Calculated properties

crystal & symmetry & case & method & remark & result \\
\hline
bare ($\bar{1}$11) surface of monoclinic ZrO$_{2}$ & - & F atom (bonded to Zr of the surface) of reacted SiMe3F (split into C3H9Si (on O) and F (on Zr)), adsorbate coverage of 0.75 per nm² & HSE06 ΔSCF on r2SCAN+rVV10 geometries & not checked against measurements; other products may be lower & core-level F 1s binding-energy shift (relative to F bonded to Si in gaseous SiMe3F) -2.86 eV \\
Mo (molybdenum) & Im$\bar{3}$m, no. 229 & randomly distributed Re_Mo substitutional defects, mean over directions with stationary atoms, 25.0 defects for every 100 sites of the host lattice & r2SCAN + Kubo-Greenwood on PBEsol geometries & spin-orbit coupling, which is left out, would probably raise it & residual resistivity ρ$_{0}$ 5.4 μΩ-cm; ratio of residual resistivity ρ$_{0}$ to defect content 0.22 μΩ cm per % of sites \\
the reaction N2H4* → 2 NH2* on Ir(111) precovered with 1.2 (EtCp) per nm² & - & 1.61 nm² cell & RPBE//rev-vdW-DF2 & any barrier to entering the layer is left out & transition-state energy relative to the gas-phase reactant -0.20 eV \\
monoclinic hafnium oxide & P2$_{1}$/c, no. 14 & Ca-F pair (Ca$_\text{Hf}$–F$_\text{O}$), charge 0, spin 1/2, on the O site with 3 Hf at a mean 2.08 Å, about C1 symmetry, nucleus: Hf with 7 O at 2.04 to 2.26 Å, 4.01 Å from the atom with the most spin & r2SCAN on HSE06 geometries & this charge is never the stable one & net unpaired spin inside the atomic Voronoi polyhedron 0.006 electrons \\
monoclinic gallium oxide & - & H-O pair (H$_\text{i}$–O$_\text{i}$), N↑ − N↓ equivalent to 1 μB at q = 0 and 0 μB at q = -1, higher-lying local minimum at q = -1 & DD-r2SCAN & one charge is never the lowest (negative U) & E(0/−) - E$_{VBM}$ 3.21 eV; E$_{CBM}$ - E(0/−) 2.33 eV \\
the reaction Cu(P(CH3)3)(Cp)* + H* → Cu(P(CH3)3)* + CpH* on Al/Cu-terminated θ-CuAl2(101) & - & - & optB88-vdW//rev-vdW-DF2 & the same calculation in rev-vdW-DF2 missed its lab check; a bond is so stretched that an adsorbate may be little more than its pieces; only an estimate, as no saddle converged & activation barrier from reactants adsorbed at infinite separation 0.73 eV \\
In on Hf's site near the interface of amorphous HfO2 on amorphous InGa3Zn2O8 & - & 1.8 Å into the amorphous HfO2 from interface 1, at a site bonded to 6 O, Fermi level at the VBM of amorphous InGa3Zn2O8, against tetragonal In and hcp Hf & HSE06 & one site in one model; a hybrid's energy for a metal is a doubtful reference; not checked against measurements & E$_{f}$ (q = +1) 5.56 eV; E$_{f}$ (q = 0) 7.69 eV; E$_{f}$ (q = -1) 9.12 eV \\
alpha-quartz SiO2 & P3221 & Ga on Si's site next to S on O's site, charge 0, spin 1/2, about C1 symmetry, nucleus: Ga with 3 O at 1.76 to 1.79 Å and 1 S at 2.34 Å, part of the defect, 2.34 Å from the atom with the most spin & DD-PBE0 on HSE06 geometries & the isotropic part lacks core polarization & A$_{iso}$(⁶⁹Ga) -40.1 MHz; ⁶⁹Ga anisotropic hyperfine parameter b (A∥ = a + 2b) -2.03 MHz \\
hexagonal lanthanum oxide & - & Al-N pair (Al$_\text{La}$–N$_\text{O}$), charge +2, spin 1/2, on the O site with 4 La at a mean 2.39 Å, about C1 symmetry, nucleus: La with 7 O at 2.39 to 2.75 Å, 5.42 Å from the atom with the most spin & PBEsol on HSE06 geometries & the isotropic part lacks core polarization & isotropic part of the ¹³⁹La hyperfine tensor 9.28 MHz; b(¹³⁹La) (A∥ = a$_{iso}$ + 2b) 2.55 MHz \\
hydrogen-terminated Si(001)-2×1 surface & - & reaction Ga(CH3)3(g) + H* → Ga(CH3)2* + CH4(g) (exchange with a surface group; the two bonds swap partners) at a surface Ge atom next to Si, slab area 2.36 nm² per cell & HSE06-D3(BJ)//r2SCAN+rVV10 with a CCSD(T) cluster correction & not checked against measurements & reaction barrier with respect to the adsorbed initial state 1.09 eV; relative energy of the TS (separated reactants = 0) 0.58 eV; reverse barrier from the adsorbed products 1.94 eV; overall ΔE‡ including the desorption step (greatest rise from any state to any that follows it) 1.09 eV \\
wurtzite GaN & P63mc & Li on Ga's site next to Zn on Ga's site, net spin 2 μB at charge +1 and 1 μB at charge 0 & HISS & - & ΔQ in the one-dimensional configuration coordinate diagram (+1/0) 2.22 amu^½ Å; max. atomic displacement, +1/0 0.14 Å \\
alpha-alumina & R$\bar{3}$c, no. 167 & Mn substituting for Al, charge +1, spin 3/2, about C3 symmetry, nucleus: Al with 6 O at 1.85 to 1.96 Å, 3.28 Å from the atom with the most spin, mean of 3 alike & PBEsol on HSE06 geometries & - & net unpaired spin inside the atomic Voronoi polyhedron 0.004 electrons \\